trigonal Cu2Mg3 [P-3m1, No. 164]; PET-MAD-S 1.6 (machine-learned potential); elastic constant C44: 31.54 GPa; Poisson's ratio (Hill average): 0.317; longitudinal speed of sound in a polycrystal: 4.908 km/s; transverse speed of sound in a polycrystal: 2.538 km/s; elastic Debye temperature: 323.3 K
TiRu4 [I4/m]; DFT-PBEsol; density of states within about 0.2 eV of the Fermi level: 1.158 states/eV per atom; shear modulus (Hill average): 121.4 GPa; Young's modulus (Hill average): 317.9 GPa; elastic constant C11: 411.8 GPa; elastic constant C12: 209.1 GPa; elastic constant C13: 212.0 GPa